{"formula": "PbHgSeTe", "sg": "P2/m", "xc": "r2SCAN", "ΔEf [eV/atom]": -0.3}
{"formula": "Zr₂MoSb", "sg": "P4/mmm", "xc": "SOGGA", "ΔEf [eV/atom]": -0.4}
{"formula": "Ru₂NiPdSi₂", "sg": "P4/mmm", "xc": "PBEsol", "ΔEf [eV/atom]": -0.4}
{"formula": "Hf₃NbCN₃", "sg": "Amm2", "xc": "LDA", "remark": "doubtful: it includes the strain energy of another functional's geometry", "ΔEf [eV/atom]": -1.7}
{"formula": "Cr2S3Se", "sg": "P3m1", "xc": "rev-vdW-DF2", "ΔEf [eV/atom]": -0.7}
{"formula": "ZrRu₇", "sg": "Fm3̄m", "xc": "PET-OMat-S (machine-learned potential)", "ΔEf [eV/atom]": 0.0}
{"formula": "Ti2V2CN3", "sg": "Cmmm", "xc": "BLYP", "remark": "doubtful: it includes the strain energy of another functional's geometry", "ΔEf [eV/atom]": -1.2}
{"formula": "HfTi₂P₄", "sg": "Immm", "xc": "PBEsol", "ΔEf [eV/atom]": -1.0}
{"formula": "Hf₅Fe₄Ge", "sg": "P4/mmm", "xc": "MACE-MPA-0 (machine-learned potential)", "ΔEf [eV/atom]": -0.3}
{"formula": "WMo₂Se₂Te₄", "sg": "P6̄m2", "xc": "OFR2", "remark": "doubtful: it includes the strain energy of another functional's geometry", "ΔEf [eV/atom]": -0.4}
{"formula": "Sr₂CdBi₂", "sg": "Cmc2₁", "xc": "SevenNet-0 (machine-learned potential)", "ΔEf [eV/atom]": -0.7}
{"formula": "LiCd₂AlTe₄", "sg": "I4̄2m", "xc": "HSE06", "ΔEf [eV/atom]": -0.7}